Simulation summary

Compound  Symmetry  System  Method  Result  expt.
alpha-mercury sulfide  -  (11-20) biaxial strain, ε = -0.8%  rVV10  calculated bandgap 1.11 eV  unstrained HgS (red, P3121): band gap 2.07 eV
Ca6HfSe2S6  #225  -  PBEsol  enthalpy of formation -2.04 eV/atom  -
sodium hexafluorotitanate (Na2TiF6)  #162  -  PBEsol  bulk modulus B0 44 GPa  -
TlCoCl3  P63/mmc  -1.6% biaxial strain in the (10-10) plane  LDA+U  net magnetization 0.60 μB/atom  -
RbTcF6  Fm-3m  +3% biaxial strain in the (110) plane  WC  calculated bandgap 0.00 eV  -
YCuOSe  #129  at 5 GPa  HSE06  volume 15.6 A^3/atom  -
MnS2  R-3m  +3.6% biaxial strain in the (0001) plane  N12  net magnetization 0.99 μB/atom  -
Zr2TaNbGe2  #71  (001) biaxial strain, ε = -1.5%  PBEsol  DOS within ~0.2 eV of EF 0.448 states/eV per atom; ΔE vs. the undeformed cell 9.027 meV/atom; half-trace of the in-plane stress tensor (compression negative) -5.512 GPa  -